First-principles data

According to r2SCAN, orthorhombic Al2W in Cmcm, No. 63 has a field gradient Vzz (W) of -26.3 ×10²¹ V/m² and a field gradient's asymmetry (W) of 0.43.